Computed values

Se2Si (space group P21/c, monoclinic), Cr_Si (site 1 of 2), sublattice concentration 1/8
functional: PBEsol+SOC
net spin magnetisation per cell: 2.001 μB
largest local magnetic moment (spin contribution): 2.059 μB
largest magnitude of the atomic orbital moment μL: 0.006 μB

Al2AsGa2Sb3 (space group P1, triclinic), neutral V_Al (next to 2 As and 2 Sb), 32-site supercell, all Δμ = 0 relative to the elemental phases
functional: PET-OMat-S+D3(BJ) (machine-learned potential)
formation enthalpy: 2.4 eV

Mo2STe7W2 (space group P3m1, trigonal), neutral V_Te (site 5 of 7), 36-atom simulation cell
functional: r2SCAN+rVV10
average nearest-neighbor outward relaxation at the defect site: 0.476 Å
maximum host-atom displacement Δr_max: 1.773 Å

Mo2TaTi(110) slab (space group P4mm, tetragonal), 6.7 Å thick
functional: DFT (r2SCAN)
mean distance to the closest neighbouring atom: 2.677 Å
slab thickness between the outermost nuclei: 4.399 Å
minimum distance between any two atoms: 2.632 Å

SnTi2 (space group P63/mmc, hexagonal), Bi_Sn, sublattice concentration 1/12
functional: r2SCAN+SOC
remark: doubtful: the average over energy may be far from the value at the Fermi level itself, and can even change the other way
density of states within about 0.4 eV of the Fermi energy: 0.857 states/eV per atom

Mn2Cl2BrI (space group Cm), neutral Br-on-I antisite, 24-atom cell, from the pure elements
functional: hybrid DFT (HSE06)
remark: doubtful: it includes the strain energy of another functional's geometry
formation enthalpy: -0.8 eV

Al2Co3Ir2Ni (space group Pmmm, orthorhombic)
functional: DFT (PBEsol)
V/N: 12 Å^3/atom

Pb4SSeTe2 (space group P2/m), neutral Pb vacancy (next to 1 S, 2 Se and 3 Te), 32-atom cell, from the pure elements
functional: hybrid DFT (HSE06)
remark: doubtful: it includes the strain energy of another functional's geometry
formation enthalpy: 2.7 eV

In3GaP3Sb (space group Amm2), (010) surface, 20.9 Å film
functional: mBEEF
electron affinity: 4.4 eV

Fe4TiZn (space group F-43m, cubic), Ag_Zn, sublattice concentration 1/4
functional: r2SCAN+rVV10
remark: doubtful: it includes the strain energy of another functional's geometry
substitution energy E_sub: 0.5 eV

Cu2O2Sr (space group I41/amd, tetragonal), Ir_Sr, Ir doping level: 25%
functional: optB86b-vdW
computed maximum gap around the Fermi energy: 0.990 eV
computed occupied-unoccupied gap: 0.000 eV
measured: undoped Cu2O2Sr (I41/amd): band gap = 3.3 eV (298 K)

ordered inverse spinel Mg2O4Ti
functional: DFT (r2SCAN)
heat of formation: -3.2 eV atom⁻¹
measured: Mg2O4Ti (Fd-3m): formation enthalpy = -2164 kJ/mol (298 K)

BGaNP(11-20) slab (space group P3m1, trigonal), 4.8 Å thick
functional: DFT (LDA)
VBM depth below vacuum: 5.7 eV

AgAl3Fe2 (space group P4/mmm, tetragonal)
functional: MACE-MPA-0 (machine-learned potential)
lowest zone-center optical phonon frequency (negative if imaginary): 77.24 cm-1

rock-salt ScSe (space group Fm-3m, cubic)
functional: DFT (r2SCAN)
density of states within about 0.4 eV of the Fermi energy: 0.633 states/eV per atom

CrGeO4(110) slab (space group I41md, tetragonal), 6.6 Å thick
functional: BEEF-vdW
remark: doubtful: it includes the strain energy of another functional's geometry
surface energy σ: 1.0 J/m²

Sn2Ta (space group P3112, trigonal), neutral O_i, 27-atom simulation cell
functional: r2SCAN+D3(BJ)-ATM
density of states within about 0.4 eV of the Fermi energy: 0.379 states/eV per atom

Cl6HgK2Mn (space group P-1, triclinic), I_Cl (site 2 of 3), sublattice concentration 1/18
functional: hybrid DFT (HSE06)
remark: not the ground state; doubtful: this method may have relaxed the cell to another structure than the given one
substitution energy E_sub: 0.6 eV

AlN5Sc2Y2(110) slab (space group C2/m, monoclinic), 12.1 Å thick
functional: DFT (r2SCAN)
surface energy σ: 2.2 J/m²

CoFe2O9Sr3 (space group P-3m1, trigonal), La_Sr (site 1 of 2), sublattice concentration 1/9
functional: r2SCAN+rVV10
substitution energy E_sub: -3.2 eV

Ga2SSe2 (space group Cm)
functional: hybrid DFT (HSE06)
lattice parameter along the a axis: 12.76 Å
unit-cell edge length b: 3.785 Å
c-axis length: 5.548 Å
calculated density: 4.499 g cm⁻³
mean distance to the closest neighbouring atom: 2.349 Å
cell angle beta (conventional cell): 114.8 deg

AsAuS4 (space group P-1, triclinic), Ge_As, Ge doping level: 16.7%
functional: r2SCAN+D3(BJ)
lattice parameter along the a axis: 5.689 Å
unit-cell edge length b: 7.101 Å
c-axis length: 8.110 Å
average nearest-neighbor distance at the 4-coordinate dopant site: 2.217 Å
volume change per atom: -1.832 %

Cu6GaO8 (space group I4/mmm, tetragonal), Au_Cu, sublattice concentration 1/12
functional: hybrid DFT (HSE06)
density of states within about 0.4 eV of the Fermi energy: 0.310 states/eV per atom

SSb2W (space group C2/m, monoclinic)
functional: hybrid DFT (HSE06)
density of states within about 0.2 eV of the Fermi energy: 0.138 states/eV per atom